Simulation summary

At the PBEsol ΔSCF on r2SCAN+rVV10 geometries level, a surface Al atom (bonded to 6 O; 0.7 Å below the adsorbate-free surface's top heavy atom) beside reacted GeCl4 (split into Cl3Ge (on Al and O) and Cl (on Al)) on bare, unpassivated (0001) surface of the α polymorph of Al2O3 (adsorbate coverage of 0.73 per nm²) (remark: its lab check passed, but had no case like this; other products may be lower) shows an Al 2p3/2 binding energy shift relative to the substrate peak of 0.07 eV.